Simulation summary

[r2SCAN+rVV10//rev-vdW-DF2] CCHCHCHCC* + O* → CCCHCHCC* + OH* step on the (100) surface of Rh (remark: the same calculation in rev-vdW-DF2 missed its lab check): energy barrier measured from the isolated adsorbed reactants = 1.61 eV
[optB88-vdW//rev-vdW-DF2] the reaction ZrCpCl3* + H* → ZrCl3* + CpH* on Al-terminated D023-ZrAl3(110) (remark: the same calculation in rev-vdW-DF2 missed its lab check; only an estimate, as no saddle converged): energy barrier measured from the isolated adsorbed reactants = 1.86 eV